Calculated properties

| crystal | space group | system | functional | remark | result |
|---|---|---|---|---|---|
| MnRuO$_{4}$ | #65 | - | rSCAN | doubtful: it includes the strain energy of another functional's geometry | formation energy -1.63 eV atom⁻¹ |
| GaBSb2 | R3m | - | PET-OMAD-S (machine-learned potential) | - | mean atomic volume 22.8 Å3/atom |
| Mo$_{2}$Ta$_{2}$S$_{7}$Se | #156 | - | PBE+D3(BJ) | - | mean atomic volume 18.4 Å3/atom |
| Pd$_{2}$PtCoSi$_{4}$ | #6 | +2% uniaxial deformation along [010] | DFT (PBE) | - | near-Fermi-level density of states (DOS, window half-width ≈ 0.2 eV) 0.255 states/eV per atom |